Calculated properties

Formula  System  Theory  Remark  Result
amorphous SiO$_{2}$ with 4.1 OH/nm²  reaction O-[C4H12NSi]* + Hf(OiPr)4 → O-Hf(OiPr)3* + [C4H12NSi]OiPr (Hf(OiPr)4 = tetraisopropoxohafnium) at a full inhibitor layer of bis(dimethylamino)dimethylsilane (bound by SiMe2(NMe2)2 + H* → SiC4H12N* + C2H7N; 2.1 per nm²), 1.45 nm² surface unit cell, gas-phase pressure of 10 Pa  transition-state theory on HSE06-D3(BJ)//r2SCAN+rVV10  not checked against measurements; an unconfirmed saddle; one patch of a glass that a learned potential made; the slab has a lower form; with estimated vibrations  log10 of the site-normalised net rate (s⁻¹) at 150 °C, parallel reactions not considered -15.9; log10 of the site-normalised net rate (s⁻¹) at 250 °C, parallel reactions not considered -13.9; log10 of the site-normalised net rate (s⁻¹) at 350 °C, parallel reactions not considered -12.4
amorphous In-Ga-Zn oxide (In:Ga:Zn = 3:1:1)  O atom (bonded to 3 In; 3.45 Å from the defect) at an O vacancy (charge 0; the missing O was bonded to 4 In; nearest metals In at 1.9 Å, In at 2.0 Å, In at 2.6 Å, In at 2.6 Å and In at 3.6 Å)  DFT (r2SCAN)  such values missed their lab check; a learned potential made the glass  C_Q (e²qQ/h) of ¹⁷O 4.60 MHz; η (EFG) 0.55
am-Ga$_{2}$O$_{3}$  O atom (bonded to 3 Ga; 3.46 Å from the defect) at an O vacancy (charge 0; the missing O was bonded to 4 Ga; nearest metals Ga at 1.5 Å, Ga at 1.8 Å, Ga at 2.3 Å, Ga at 2.3 Å and Ga at 3.4 Å)  DFT (r2SCAN)  such values missed their lab check; a learned potential made the glass  C_Q (e²qQ/h) of ¹⁷O 5.41 MHz; η (EFG) 0.56
gaseous Zn(OtBu)2⁻  doublet, anion of: bis(tert-butoxo)zinc  ωB97X-D3(BJ)  -  Zn partial atomic charge (Hirshfeld) 0.15 e; least positive Hirshfeld charge on one tert-butoxo ligand -0.59 e; most positive Hirshfeld charge on one tert-butoxo ligand -0.56 e; Hirshfeld spin population ρ$_{spin}$(Zn) 0.77; lowest Hirshfeld spin population on one tert-butoxo ligand 0.07; highest Hirshfeld spin population on one tert-butoxo ligand 0.16